DFT results

DFT (r2SCAN) run on Ca2(O2)F2 [C2/m] finished: bulk modulus B = 94 GPa
r²SCAN+rVV10 run on ordered InSb0.75As0.25 [P-43m, no. 215] finished: bulk modulus B = 49 GPa
r²SCAN+rVV10 run on C20H12Cl4N2O2 [P-1] finished: bulk modulus B = 14 GPa
DFT (r2SCAN) run on CrRh3Zn2 [Cmmm] finished: bulk modulus B = 201 GPa